Calculated properties

r²SCAN+SOC gives tetragonal USiS (100) (space group P4/nmm) (d_slab = 3.7 Å) a magnetic moment of 0.85 Bohr magnetons per atom.
GAM predicts that rhombohedral Pd3Au2In2Sn (11-20) (space group R3m) (d_slab = 11.1 Å) (remark: doubtful: it includes the strain energy of another functional's geometry) has a surface energy of 0.32 J m⁻².
LDA gives neutral Sb_In (3-fold site) in trigonal InAlNSb (space group P3m1) (supercell size: 32 atoms) a DOS near EF (about ±0.4 eV) of 0.199 states/eV per atom.
HSE06 predicts that neutral Va_O (3-fold site) in rhombohedral CaBi2SnO6 (space group R3) (supercell size: 40 atoms) has a mean outward displacement of first-shell atoms from the defect site of -0.239 angstrom and a max. displacement of host atoms of 0.266 angstrom.